Calculated properties

We ran DFT (r2SCAN) on VAlB4 (space group P6/mmm) and found that its bulk modulus is 222 GPa.
We ran DFT (r2SCAN) on the La3Cu2 (20-3) surface (space group #12) and found that its surface energy is 0.78 J/m2.
When Ni7(PO4)6 (space group #2) is calculated with r2SCAN+U, the formation energy is -1.86 eV/atom.
We ran DFT (r2SCAN) on K2LiInAs2 (space group #64) and found that its magnetic moment is 0.00 μB/atom.